DFT results

When tetragonal MgTi₄Rh₅(110) [P4/mmm] (4.4 Å slab) is calculated with HSE06, the work function is 4.20 eV.
When tetragonal Sr₂CaBN₃(110) [P4/mmm] (5.2 Å slab) is calculated with HISS, the ionization energy is 3.43 eV.
When hexagonal VPdS₂(112̄0) [P6̄m2] (6.1 Å slab) is calculated with HSE06, the density of states within about 0.2 eV of the Fermi level is 0.316 states/eV per atom.
When a neutral Te-on-Ge antisite in LaAgGeTe3 [P21/m] (24-atom cell, from the pure elements) is calculated with PET-OMat-S (machine-learned potential), the formation energy is 1.30 eV.
We ran PET-OMat-S (machine-learned potential) on hexagonal Hf₂GaC [P6₃/mmc] and found that its elastic constant C44 is 91.05 GPa, its Poisson's ratio (Hill average) is 0.232, its longitudinal speed of sound in a polycrystal is 4.746 km/s, its transverse speed of sound in a polycrystal is 2.802 km/s and its elastic Debye temperature is 363.2 K.
We ran HSE06 on rhombohedral Cd₂HgZn₂Se₅(112̄0) [R3m] (8.3 Å slab) and found that its electron affinity is 4.08 eV.
When the Ge_C defect in rhombohedral RbCrC₂O₆ [R3̄] (1 in every 8 substituted) is calculated with LDA, the net spin moment of the cell is 12 μB and the largest spin moment on one atom is 3.035 μB.
When monoclinic Sc₂Zr₂SeS₅ [Pm] is calculated with r2SCAN, the bulk modulus is 49 GPa.
When triclinic Zr₃Ti₅PN₇ [P1] (near configuration) is calculated with OFR2 (remark: doubtful: it includes the strain energy of another functional's geometry), the interaction energy of the pair (negative for attraction) is -0.497 eV.
When Mg3Y2Au2 [Cmmm] is calculated with rev-vdW-DF2, the volume is 24.0 Å³ per atom.
When the Cr_Al defect (site 2 of 2) in monoclinic calcium monoaluminate (CaAl₂O₄) [P2₁/m] (1 in every 8 substituted) is calculated with PBEsol, the net spin moment of the cell is 3 μB and the largest spin moment on one atom is 2.410 μB.
We ran rVV10 on NiCu2Al [I-4m2] and found that its density of states within about 0.4 eV of the Fermi level is 0.403 states/eV per atom.
When monoclinic Ba₂MgO₃(001) [C2/c] (18.7 Å slab) is calculated with HSE06, the electron affinity is 1.09 eV.
We ran r2SCAN on F substituting for O (site 1 of 3) in CdGa2O4 [Ama2] (1 in 24) and found that its lattice constant a is 8.470 Å, its lattice constant b is 8.458 Å, its lattice constant c is 5.311 Å, its mean distance from the doped site to its 2 nearest neighbours is 1.948 Å and its change in volume per atom is 2.450 %.
We ran r2SCAN on a vanadium atom occupying a niobium lattice site (site 1 of 2) in monoclinic HfNb₂Si₂C₅ [Cm] (1 in every 6 substituted) and found that its density of states within about 0.4 eV of the Fermi level is 0.332 states/eV per atom.
We ran PBEsol on orthorhombic CdHg₂Zn₂Se₅(010) [Imm2] (8.3 Å slab) and found that its surface energy is 0.28 J/m².